{"compound": "V_O near the m-HfO₂(001)/a-SiO₂ interface", "system": "5.9 Å into the monoclinic HfO2 from interface 1, total charge 0, reaction: among the atoms of the O vacancy + H2, a step that breaks Hf-H, Hf-H and Hf-H and forms Hf-H and Hf-H", "method": "RPBE", "remark": "one path at one site in one model; a more direct path may be much lower; not checked against measurements", "ΔETS vs. neutral site + H₂(g) [eV]": -0.30}
{"compound": "amorphous SiO2 with 4.1 OH per nm²", "system": "reaction O-H* + HfCl4 → O-HfCl3* + HCl, 1.45 nm² cell", "method": "HSE06-D3(BJ)//r²SCAN+rVV10", "remark": "not checked against measurements; one patch of a glass that a learned potential made; the slab has a lower form", "reaction energy with the products still adsorbed, referenced to the separated reactants [eV]": -1.09, "ΔE_rxn (separated reactants → separated products) [eV]": -0.66, "ΔE_des (gaseous product) [eV]": 0.43}
{"compound": "elementary step SiBr₃I* + * → SiBr₃* + I* on NbSi₂(101̄2) with Si termination", "method": "rev-vdW-DF2", "remark": "this method missed its lab check", "Ea from the adsorbed reactant [eV]": 0.09, "transition-state energy relative to the gas-phase reactant [eV]": -0.60}
{"compound": "bare W(110) surface", "system": "tetrakis(dimethylamido)hafnium adsorbed on a full inhibitor layer of HCOOH (bound by HCOOH → CHO2* + ½ H2; 7.4 per nm²), 1.48 nm² cell", "method": "r²SCAN+rVV10", "remark": "not checked against measurements", "adsorption energy of the intact molecule, negative when bound [eV]": -1.22}
{"compound": "low-density amorphous InGaZnO₄ (5.53 g/cm³)", "system": "O atom (bonded to 1 In, 1 Ga and 2 Zn; 3.14 Å from the defect) at an O vacancy holding two H (charge +2; as one H on metal and a hydroxyl; the missing O was bonded to 4 In; nearest metals In at 2.3 Å, In at 2.3 Å, In at 2.3 Å, In at 2.6 Å and Ga at 3.6 Å)", "method": "r²SCAN", "remark": "not checked against measurements; a learned potential made the glass; without the cell's charged background, about 0.2 eV higher per unit of positive charge; with the core hole its sign may differ", "initial-state O 1s core-level shift (CLS) from the mean O binding energy in the defect-free film [eV]": 0.02, "change in the atom's initial-state O 1s binding energy on introducing the defect [eV]": 0.29}
{"compound": "gaseous Mg(thd)2⁺", "system": "doublet, cation of: bis(2,2,6,6-tetramethyl-3,5-heptanedionato)magnesium", "method": "ωB97X-D3(BJ)", "distance from the Mg centre to the nearest ligand O atom [Å]": 1.895, "longest centre–ligand distance r_max(Mg–O) [Å]": 2.015, "smallest oxygen–magnesium–oxygen angle [deg]": 86, "widest O–Mg–O angle [deg]": 120}
{"compound": "Al₂Ca", "space_group": "#227", "method": "r²SCAN + defect scattering theory", "remark": "not checked against measurements", "residual resistivity per at.% excess Al in the dilute limit, with Al_Ca antisite defects [uOhm cm]": 5.82}
{"compound": "Ir(111)-(2×2) with 0.25 ML of O in fcc sites", "system": "C atom (in C3H9Si; bonded to 3 H and Si; one of 3 alike) of reacted SiMe3Cl (split into C3H9Si (on O) and Cl (on Ir)), coverage 0.98 per nm²", "method": "RPBE ΔSCF on r²SCAN+rVV10 geometries", "remark": "not checked against measurements; other products may be lower", "BE(C 1s) + Φ(adsorbate-free surface) − BE(C 1s, C bonded to 3 H and Si in SiMe3Cl gas) [eV]": -1.15}
{"compound": "wurtzite CoO(0001) with 5.7 bridging OH per nm² (a model of cobalt's native oxide) versus amorphous Si3N4 with 4.3 NH2 and 4.3 NH per nm²", "system": "initial uptake of MoF6 with no inhibitor, precursor at 10 Pa", "method": "transition-state theory on optB88-vdW//r²SCAN+rVV10 (no better than guessing on published processes)", "remark": "r2SCAN+rVV10 missed its lab check on sticking probabilities; first steps on ideal surfaces, not a film's selectivity; one patch of a glass that a learned potential made; the slab has a lower form; this approach missed its lab check on selectivity; this method nearly closes the oxide's gap; uptake on oxidised Co may be too high", "log10 of the uptake rate on oxidised Co over that on Si₃N₄ at 250 °C": 0.5, "log10 of the uptake rate on oxidised Co over that on Si₃N₄ at 400 °C": 1.8}
{"compound": "gas-phase dissociation Se(NH2)(OiPr) → Se(NH2) + OiPr", "method": "PBE0-D3(BJ)//ωB97X-D3(BJ)", "remark": "not checked against measurements", "bond dissociation energy at 0 K [eV]": 2.16}
{"compound": "substitutional N at the O site in a-InGaZnO with In:Ga:Zn = 2:1:1", "system": "mean over sites", "method": "r²SCAN", "remark": "a learned potential made the glass; not checked against measurements, and a related check on crystals missed; a single hole may be bound too weakly", "Ec − ε(0/+1) [eV]": 0.71, "Ec − ε(-1/0) [eV]": 0.49, "ε(0/+1) − Ev [eV]": 0.54, "ε(-1/0) − Ev [eV]": 0.76}
{"compound": "alpha-Al2O3", "space_group": "R-3c", "system": "interstitial Al, charge +3, atom: Al with 6 O at 1.85 Å and 2 Al at 2.31 Å, part of the defect", "method": "PBEsol ΔSCF on r²SCAN geometries", "remark": "such values missed their lab check, which had only other elements", "Al 2p core-level shift (CLS) referenced to the ideal bulk crystal [eV]": 1.38}
{"compound": "gas-phase dissociation SeH(SiMe3)⁺ → SeH + SiMe3⁺", "method": "ωB97M-V//ωB97X-D3(BJ)", "remark": "not checked against measurements", "0 K dissociation energy [eV]": 1.13}
{"compound": "dissociation step H₂(a) → 2 H(a) over Rh(111) with an adlayer of 3.0 CH₂CHCH₂ per nm²", "system": "1.01 nm² cell", "method": "optB88-vdW//rev-vdW-DF2", "remark": "the same calculation in rev-vdW-DF2 missed its lab check on clean surfaces' barriers", "reverse activation barrier from the separately adsorbed products [eV]": 0.66, "transition-state energy relative to the gas-phase reactant [eV]": -0.21, "transition-state energy relative to that on the clean surface, both referenced to the gas phase [eV]": 0.15}
{"compound": "gas-phase electron-impact dissociative ionization e + BH(NH₂) → B(NH₂)⁺ + H + 2e", "method": "PBE0-D3(BJ)//ωB97X-D3(BJ)", "remark": "not checked against measurements", "thermodynamic threshold energy at 0 K [eV]": 11.92}
{"compound": "Co–Sr pair (neutral atoms, isolated)", "system": "lowest electronic state found, relative to the separate atoms", "method": "scalar-relativistic Hartree-Fock", "remark": "not checked against measurements", "potential energy of interaction with the atoms 2 Å apart [eV]": 5.128, "potential energy of interaction with the atoms 2.2 Å apart [eV]": 3.624}
{"compound": "gas-phase reaction TaF4(OiPr) → TaF4 + OiPr", "method": "ωB97M-V//PBE0-D3(BJ)", "remark": "not checked against measurements", "enthalpy of bond dissociation at 298 K [kJ/mol]": 446.2, "G(products) − G(reactants) at 298 K and 1 bar [kJ/mol]": 397, "G(products) − G(reactants) at 500 K and 1 bar [kJ/mol]": 360, "G(products) − G(reactants) at 700 K and 1 bar [kJ/mol]": 323}
{"compound": "AbA CaC stacking configuration of the H-WSTe-on-WSe₂ bilayer (S-W-Te, S facing WSe₂)", "system": "sites lettered from the bottom, anions in capitals, strained to a common lattice", "method": "HSE06 on r²SCAN+rVV10 geometries", "remark": "not checked against measurements", "theoretical band gap Eg [eV]": 1.03}
{"compound": "borosilicate glass with an atomic ratio B:Si = 4:15 (modeled as Si₃₀B₈O₇₂)", "system": "one H2 molecule, at one cell's bottleneck, in a ring of 6 Si, 2 B and 8 O atoms, centred 2.05 Å from the nearest atom of the undisturbed glass, closest contact H to O 2.11 Å, at the transition state", "method": "r²SCAN+rVV10", "remark": "the glass is a bond-switching model", "total Bader charge of the molecule [e]": 0.00, "bond distance within the molecule [Å]": 0.738, "maximum displacement d_max of any glass atom [Å]": 0.29, "glass strain energy [eV]": 0.16}
{"compound": "MoCp(CO) adsorbed on Mo(110)", "method": "rev-vdW-DF2", "remark": "this method missed its lab check; close to its periodic image, so may depend on the cell's size", "formation energy taking Mo(s), CH₄(g), H₂O(g) and H₂(g) as the reference states [eV]": 4.87}
{"compound": "gas-phase DI process e⁻ + Co(SiH₃)(CO)₂ → 2e⁻ + Co(SiH₃)(CO)⁺ + CO", "method": "r²SCAN-D4//ωB97X-D3(BJ)", "remark": "not checked against measurements; a ground state's spin is unsure", "thermodynamic threshold energy at 0 K [eV]": 8.80}
{"compound": "In-Zn-O in the amorphous phase (In:Zn at. ratio 2:1)", "system": "O atom (bonded to 2 In and 1 Zn; 3.29 Å from the defect) at an O vacancy holding one H (charge +1; as H on metal; the missing O was bonded to 3 In; nearest metals In at 1.8 Å, In at 2.1 Å, In at 3.5 Å, In at 3.6 Å and In at 3.6 Å)", "method": "LAK on r²SCAN geometries", "remark": "such values missed their lab check; a learned potential made the glass; includes a lasting rearrangement of the glass", "¹⁷O quadrupolar coupling constant C_Q [MHz]": 4.64}
{"compound": "gas-phase elimination of atomic chlorine from AuCl(C₂H₄)⁺ yielding Au(C₂H₄)⁺", "method": "ωB97M-V//ωB97X-D3(BJ)", "remark": "not checked against measurements", "0 K dissociation energy [eV]": 1.52}
{"compound": "OH/H-terminated Si(100)-(2×1) (one of each per dimer, all OH on the same side of the dimer row)", "system": "Cl atom (bonded to Al; accepting an H bond from O) of intact adsorbed AlMe2Cl, coverage 0.85 per nm²", "method": "r²SCAN ΔSCF on r²SCAN+rVV10 geometries", "remark": "not checked against measurements", "core-level Cl 2p3/2 binding-energy shift (relative to Cl bonded to Al in gaseous AlMe2Cl) [eV]": -2.19, "initial-state part of the Cl 2p3/2 shift (relative to Cl bonded to Al in gaseous AlMe2Cl) [eV]": -0.55, "final-state (screening) part of the Cl 2p3/2 shift (relative to Cl bonded to Al in gaseous AlMe2Cl) [eV]": -1.64}